Computed values

r2SCAN gives NbAl3 (space group I4/mmm) (D022 structure, in uniaxial strain normal to (100), lateral lattice held) (remark: past the first instability in r2SCAN) a d(Al–Al) (most elongated Al–Al bond, tensile strain ε = 18%) of 2.965 Å, a d(Al–Al) (most elongated Al–Al bond, tensile strain ε = 21%) of 3.009 Å, a d(Al–Al) (most elongated Al–Al bond, tensile strain ε = 24%) of 3.054 Å, a d(Al–Al) (most elongated Al–Al bond, tensile strain ε = 27%) of 3.099 Å and a d(Al–Al) (most elongated Al–Al bond, tensile strain ε = 30%) of 3.144 Å.